{"formula": "interstitial H near the interface of Hf0.5Zr0.5O2/SiO2 on Si(001)", "case": "0.6 Å into the amorphous SiO2 from interface 2, the first interface of SiO2 with Hf0.5Zr0.5O2, bonded to 1 O at charge +1, bonded to 1 Hf at charge -1", "xc": "TASK", "remark": "one site in one model; one charge is only metastable; the H stays a proton, with its electrons on the stack's own atoms; its depth differs with its charge; the same calculation in HSE06 missed its lab check", "defect level (0/-1) above E_V of silicon [eV]": -1.12}
{"formula": "F-decorated O vacancy near the SiO2/Si(001) interface in model 3", "case": "5.6 Å from interface 1 on the amorphous SiO2 side", "xc": "HSE06", "remark": "one site in one model; one charge is only metastable; this method missed its lab check", "defect level (0/-1) above E_V of silicon [eV]": 1.58}
{"formula": "an O vacancy near the interface of HfSiO4 on Si(001)", "case": "2.7 Å into the amorphous HfSiO4 from interface 1, the upper (001) face of Si against HfSiO4, at a site bonded to 2 Hf + 1 Si", "xc": "TASK", "remark": "one site in one model; includes a wider rearrangement of the stack; not converged with the cell's size; a lower structure may be missing; the same calculation in HSE06 missed its lab check", "defect level (+2/0) above E_V of silicon [eV]": 0.60}
{"formula": "complex of one nitrogen vacancy and 2 hydrogen atoms near the interface of Si2N2O on Si(001)", "case": "located in Si, interface 1 at a distance of 0.2 Å", "xc": "HISS", "remark": "one site in one model; the passivant doesn't stay bonded at the defect; the same calculation in HSE06 missed its lab check", "defect level (+1/0) above E_V of silicon [eV]": 0.90}
{"formula": "interstitial H atom near the interface of a Si4O5N2 layer on Si(001)", "case": "site in a-Si4O5N2 at 4.3 Å from interface no. 1, bound to 1 N in the +1 state and to 1 Si in the -1 state", "xc": "HSE06", "remark": "one site in one model; one charge is only metastable; its depth differs with its charge; this method missed its lab check", "defect level (+1/0) above E_V of silicon [eV]": 1.74, "(+1/0) charge transition level below the CBM of Si [eV]": -0.62, "(+1/0) charge transition level above the VBM of amorphous Si4O5N2 [eV]": 4.10, "trap depth below the conduction band of amorphous Si4O5N2, +1/0 transition [eV]": 1.90}
{"formula": "interstitial O atom near the interface of a HfO2 layer on Si(001)", "case": "0.5 Å into the amorphous HfO2 from interface 1, the upper (001) face of Si against HfO2, bonded to 1 Hf + 2 Si at charge 0, bonded to 1 Hf + 1 Si at charge -2", "xc": "HISS", "remark": "one site in one model; one charge is only metastable; its rebonding leaves an atom further out short of a bond; the defect moves or rebonds away from this site; not converged with the cell's size; the same calculation in HSE06 missed its lab check", "defect level (0/-1) above E_V of silicon [eV]": 4.42}
{"formula": "complex of one nitrogen vacancy and 2 hydrogen atoms near the interface of Si3N4 on Si(001)", "case": "3.7 Å from interface 1 on the amorphous Si3N4 side", "xc": "TASK", "remark": "one site in one model; the passivant doesn't stay bonded at the defect; the defect moves or rebonds away from this site; the same calculation in HSE06 missed its lab check", "defect level (+1/-1) above E_V of silicon [eV]": 0.33}
{"formula": "a Si vacancy near the interface of ZrO2/SiO2 on Si(001)", "case": "7.2 Å into the Si from interface 1, the upper (001) face of Si against SiO2, at a site bonded to 4 Si", "xc": "TASK", "remark": "one site in one model; one charge is only metastable; a nearby site is lower; a lower state of another sort isn't counted; the same calculation in HSE06 missed its lab check", "defect level (+2/+1) above E_V of silicon [eV]": -0.40}
{"formula": "silicon vacancy close to the Si(001)/Al2O3 interface", "case": "0.4 Å into the Si from interface 2, the lower (001) face of Si against Al2O3, at a site bonded to 2 O + 2 Si", "xc": "r²SCAN", "remark": "one site in one model; includes a wider rearrangement of the stack; not converged with the cell's size; the same calculation in HSE06 missed its lab check", "defect level (0/-1) above E_V of silicon [eV]": 0.21, "defect level (-1/-2) above E_V of silicon [eV]": 0.60}
{"formula": "V_Ge near the pseudomorphic Ge/Si(001) interface", "case": "0.7 Å into the Ge from interface 1, at a site bonded to 2 Ge + 2 Si", "xc": "HSE06", "remark": "one site in one model; this method missed its lab check", "defect level (-1/-2) above E_V of silicon [eV]": 1.17, "(-1/-2) charge transition level below the CBM of Si [eV]": -0.04}